Calculations on Li1 Se8 Sn4 in F-43m with r2SCAN+rVV10 yield a calculated density of 5.53 g/cm^3, an energy above the lowest-energy combination of other phases of 8 meV atom⁻¹, a cohesion energy of 3.41 eV/atom and a N(EF) of 0.20 per eV per atom.